DFT results

Calculations on CdTe:In (F-43m, N_In = 2.3×10²⁰ cm⁻³, 1.56% of Cd sites) (periodic array of neutral dopants, at the undoped r2SCAN+rVV10 lattice, no spin-orbit coupling) with LAK on r2SCAN geometries (remark: the same calculation in HSE06 missed its lab check; its carriers are neither clearly free nor bound) yield a calculated change in the band gap on doping (between the host-like band edges) of -0.064 eV.
With LAK on r2SCAN geometries, we obtain for heavily beryllium-doped GaAlAs₂ (P-4m2) with 12.5% gallium-site substitution (1.4×10²¹ cm⁻³) (ordered alloy, periodic array of neutral dopants, at the undoped r2SCAN lattice, no spin-orbit coupling) (remark: the same calculation in HSE06 missed its lab check) a calculated change in the band gap on doping (between the host-like band edges) of 0.057 eV.
Calculations on GaSb (F-43m) with Ge on 6.25% of the Sb sites (1.1×10²¹ cm⁻³) (periodic array of neutral dopants, at the undoped r2SCAN+rVV10 lattice, no spin-orbit coupling) with TASK on r2SCAN geometries (remark: the same calculation in HSE06 missed its lab check) yield a calculated change in the band gap on doping (between the host-like band edges) of -0.058 eV.
Calculations on cubic SrTiO₃ (Pm-3m) with Sb at 6.25% of the Ti positions and a dopant density of 1.0 × 10²¹ /cm³ (periodic array of neutral dopants, at the undoped r2SCAN lattice, no spin-orbit coupling) with HSE06 on r2SCAN geometries (remark: this method missed its lab check; forms that distort the whole host were lower) yield a calculated change in the band gap on doping (between the host-like band edges) of 0.164 eV.
With LAK on r2SCAN geometries, we obtain for cubic SrTiO₃ (Pm-3m) with Ce at 6.25% of the Sr positions and a dopant density of 1.0 × 10²¹ /cm³ (periodic array of neutral dopants, at the undoped r2SCAN lattice, no spin-orbit coupling) (remark: the same calculation in HSE06 missed its lab check; forms that distort the whole host were lower) a calculated change in the band gap on doping (between the host-like band edges) of 0.119 eV.
Calculations on α-Ga₂O₃:Ti (R-3c) with 1.56% of Ga replaced by Ti (6.5 × 10^20 cm^-3) (periodic array of neutral dopants, at the undoped r2SCAN lattice, site symmetry 1, no spin-orbit coupling) with TASK on r2SCAN geometries (remark: the same calculation in HSE06 missed its lab check; another form is close in energy, and other methods may prefer it; other states lie between the host-like edges) yield a calculated change in the band gap on doping (between the host-like band edges) of 0.060 eV.
With DFT-r2SCAN, we obtain for heavily doped InAs (F-43m) with 1.56% substitution of In by Pb ([Pb] = 2.8×10²⁰ cm⁻³) (ordered neutral dopants, r2SCAN+rVV10 lattice parameters of the pristine host, spin-orbit coupling neglected) (remark: the same calculation in HSE06 missed its lab check; its carriers are neither clearly free nor bound) a calculated change in the band gap on doping (between the host-like band edges) of -0.074 eV.
Calculations on BAs (space group F-43m) doped with Te to 1.1×10²¹ cm⁻³ (3.12% substitution of As) (periodic array of neutral dopants, at the undoped r2SCAN lattice, no spin-orbit coupling) with LAK on r2SCAN geometries (remark: the same calculation in HSE06 missed its lab check) yield a calculated change in the band gap on doping (between the host-like band edges) of -0.048 eV.
With LAK on r2SCAN geometries, we obtain for the P6₃mc phase of GaN with 1.39% of its nitrogen atoms replaced by arsenic (6.1×10²⁰ cm⁻³) (periodic array of neutral dopants, at the undoped r2SCAN lattice, no spin-orbit coupling) (remark: the same calculation in HSE06 missed its lab check; other states lie between the host-like edges) a calculated change in the band gap on doping (between the host-like band edges) of -0.017 eV.
With LAK on r2SCAN geometries, we obtain for indium-doped Zn₂SnO₄ (P₄₁₂₂) with In substituting on 3.12% of Zn sites (7.7×10²⁰ cm⁻³) (periodic array of neutral dopants, site beside 6 O, at the undoped r2SCAN lattice, site symmetry 2, no spin-orbit coupling) (remark: the same calculation in HSE06 missed its lab check; another form is close in energy, and other methods may prefer it) a calculated change in the band gap on doping (between the host-like band edges) of -0.042 eV.
Calculations on BP:Se (F-43m, N_Se = 6.7×10²⁰ cm⁻³, 1.56% of P sites) (periodic array of neutral dopants, at the undoped r2SCAN lattice, no spin-orbit coupling) with HSE06 on r2SCAN geometries (remark: this method missed its lab check) yield a calculated change in the band gap on doping (between the host-like band edges) of -0.036 eV.
Calculations on InAs:Y (F-43m, N_Y = 5.6×10²⁰ cm⁻³, 3.12% of In sites) (periodic array of neutral dopants, at the undoped r2SCAN+rVV10 lattice, no spin-orbit coupling) with TASK on r2SCAN geometries (remark: the same calculation in HSE06 missed its lab check) yield a calculated change in the band gap on doping (between the host-like band edges) of 0.158 eV.